Crystal; Space group; Method; Calculated E_g [eV]
Hf4NbN4; I4/m, tetragonal; DFT-HSE06; 0.00